{"formula": "Al6 Co2 Ni1 Rh2 Ru1", "sg": "Pmm2, No. 25", "xc": "HSE06", "N(E) within ~0.4 eV of EF [states/eV per atom]": 0.187}